HSE06+D3 run on BrCl (Cmcm, orthorhombic), +1% equibiaxial strain in (100), other strain components zero finished: average distance from each atom to its closest neighbor = 2.374 Å, minimum first-shell distance around Cl = 2.374 Å, distance from chlorine to the furthest atom in its first coordination sphere = 2.374 Å
r2SCAN run on In4GaSb5 (Imm2, orthorhombic), +2.4% equibiaxial strain in (001), other strain components zero finished: average distance from each atom to its closest neighbor = 2.811 Å, minimum first-shell distance around Sb = 2.708 Å, distance from antimony to the furthest atom in its first coordination sphere = 2.887 Å
r2SCAN run on Ga5P2Sb3 (I-4m2), on the lattice of Al5P2Sb3 finished: average distance from each atom to its closest neighbor = 2.520 Å, mean bond length between the Ga site and its 4 nearest neighbours = 2.555 Å
r2SCAN run on ScCdPd4 (F-43m, cubic), at the lattice parameters of ScCdNi4 finished: average distance from each atom to its closest neighbor = 2.544 Å, mean bond length between the Pd site and its 6 nearest neighbours = 2.408 Å
r2SCAN run on BiScS3 (P21/m, monoclinic), at the lattice parameters of BiInS3 finished: average distance from each atom to its closest neighbor = 2.632 Å, mean bond length between the Sc site and its 6 nearest neighbours = 2.624 Å
PBEsol run on AgGa2Zn5 (C2/m, monoclinic), at the lattice parameters of AgGa2Al5 finished: average distance from each atom to its closest neighbor = 2.842 Å, mean bond length between the Zn site and its 12 nearest neighbours = 2.855 Å
HSE06 run on Cd4SSe3 (Pm, monoclinic), +1.6% equibiaxial strain in (001), other strain components zero finished: average distance from each atom to its closest neighbor = 2.632 Å, minimum first-shell distance around S = 2.584 Å, distance from sulfur to the furthest atom in its first coordination sphere = 2.610 Å
r2SCAN run on Cs2MgI2Cl2 (I4/mmm, tetragonal), -2.25% axial strain along [100] at fixed cross-section finished: average distance from each atom to its closest neighbor = 2.972 Å, minimum first-shell distance around Cl = 2.598 Å, distance from chlorine to the furthest atom in its first coordination sphere = 2.658 Å
r2SCAN run on Mg6IrAg2 (P-3m1), on the lattice of Mg6IrRh2 finished: average distance from each atom to its closest neighbor = 2.683 Å, mean bond length between the Ag site and its 14 nearest neighbours = 2.952 Å
r2SCAN run on Hg3S2Se (Pmn21, orthorhombic), at the lattice parameters of Cd3S2Se finished: average distance from each atom to its closest neighbor = 2.557 Å, mean bond length between the Hg site and its 4 nearest neighbours = 2.583 Å
HSE06 run on Bi4Al3GaO12 (P-1, triclinic), at the lattice parameters of Y4Al3GaO12 finished: average distance from each atom to its closest neighbor = 1.963 Å, mean bond length between the Bi site and its 8 nearest neighbours = 2.456 Å
r2SCAN run on HgMn3STe3 (Amm2), on the lattice of HgZn3STe3 finished: average distance from each atom to its closest neighbor = 2.531 Å, mean bond length between the Mn site and its 4 nearest neighbours = 2.615 Å
r2SCAN run on CoNiAgIr (Pmm2), on the lattice of CoNiAgCu finished: average distance from each atom to its closest neighbor = 2.528 Å, mean bond length between the Ir site and its 12 nearest neighbours = 2.608 Å
r2SCAN run on K2HOCl (P21/m), +2% uniaxial strain along [001], other dimensions held finished: average distance from each atom to its closest neighbor = 2.030 Å, minimum first-shell distance around Cl = 2.923 Å, distance from chlorine to the furthest atom in its first coordination sphere = 3.659 Å
r2SCAN run on GaAl2As3 (I-4m2, tetragonal), +2% axial strain along [001] at fixed cross-section finished: average distance from each atom to its closest neighbor = 2.472 Å, minimum first-shell distance around Ga = 2.475 Å, distance from gallium to the furthest atom in its first coordination sphere = 2.475 Å
r2SCAN run on ScPO4 (Cmmm, orthorhombic), at the lattice parameters of ScSbO4 finished: average distance from each atom to its closest neighbor = 1.882 Å, mean bond length between the P site and its 6 nearest neighbours = 1.882 Å
r2SCAN run on LuRhF6 (R-3, rhombohedral) finished: average distance from each atom to its closest neighbor = 1.997 Å, mean bond length between the Lu site and its 6 nearest neighbours = 2.135 Å
r2SCAN run on Si2N2O (Cmc21, orthorhombic), shear strain of +3.38% between the [001] and [100] directions finished: average distance from each atom to its closest neighbor = 1.663 Å, minimum first-shell distance around Si = 1.624 Å, distance from silicon to the furthest atom in its first coordination sphere = 1.732 Å
r2SCAN run on Sr5Se4Te (Immm, orthorhombic), at the lattice parameters of Ba5Se4Te finished: average distance from each atom to its closest neighbor = 3.307 Å, mean bond length between the Sr site and its 6 nearest neighbours = 3.368 Å
r2SCAN run on NbTaW2Si2 (Fmm2, orthorhombic), at the lattice parameters of HfTaW2Si2 finished: average distance from each atom to its closest neighbor = 2.583 Å, mean bond length between the Nb site and its 15 nearest neighbours = 2.990 Å
r2SCAN+D3(BJ) run on InSb (P4/nmm), on the lattice of InBi finished: average distance from each atom to its closest neighbor = 2.987 Å, mean bond length between the Sb site and its 4 nearest neighbours = 2.987 Å
r2SCAN run on SnSi11 (P3m1, trigonal), at the lattice parameters of GeSi11 finished: average distance from each atom to its closest neighbor = 2.346 Å, mean bond length between the Sn site and its 4 nearest neighbours = 2.487 Å
r2SCAN run on BaGa2Te4 (P4/nbm, tetragonal), at the lattice parameters of BaIn2Te4 finished: average distance from each atom to its closest neighbor = 2.817 Å, mean bond length between the Ga site and its 4 nearest neighbours = 2.678 Å
r2SCAN run on Mg3BN3 (P4/mmm, tetragonal), +2.4% axial strain along [001] at fixed cross-section finished: average distance from each atom to its closest neighbor = 1.772 Å, minimum first-shell distance around N = 1.345 Å, distance from nitrogen to the furthest atom in its first coordination sphere = 2.181 Å